Crystal  Space group  System  Functional  Remark  Electron affinity (EA) [eV]  lab value
Cd₃SeTe₂ (010)  Imm2  6.9 Å film  GGA-PBE  -  3.97  -
chalcopyrite magnesium silicon arsenide (110)  -  6.3 Å film  GGA-PBEsol  -  4.72  -
CdZnTe2  P3m1  (11-20) surface, 4.5 Å film  HSEsol  -  3.04  -
zinc blende tin monocarbide (110)  -  7.1 Å film, hydrogen-capped  GGA-PBEsol  -  2.47  -
Ga₃AlIn₂N₆ (10-10)  P31m  4.9 Å film  HSE06@PBE  -  4.11  -
rutile germanium(IV) oxide (110)  P4₂/mnm  6.3 Å film  HSE06@PBE  -  6.10  -
ZrPtS₂Se₂  Pm  two-dimensional crystal, 4 layers  PBE0@PBE  doubtful  4.45  -
cubic indium mononitride (110)  -  8.9 Å film  GGA-PBE  -  4.76  InN (P63mc): electron affinity = 5.8 eV